Simulation summary

- LaPdAuIn in #160: GGA-PBEsol compression modulus 81 GPa
- ScTeSe in #63: GGA-PBEsol electronic density of states near the Fermi level (within about 0.4 eV) 0.321 states/eV per atom, G_VRH 19.99 GPa, Young's modulus (Voigt–Reuss–Hill average) 52.37 GPa, Poisson's ratio νH in the Hill approximation 0.310
- orthorhombic FeS2, neutral vacancy on the S sublattice, 24-atom cell, Fe-rich: r²SCAN defect formation enthalpy ΔHf 2.41 eV
- Co3BSn in #221, neutral vacancy on the Sn sublattice, 35-atom cell, from the pure elements: GGA-PBEsol (remark: doubtful: the cells may be in different spin or electronic states, so their differences needn't come from the stated change) defect formation enthalpy ΔHf 3.46 eV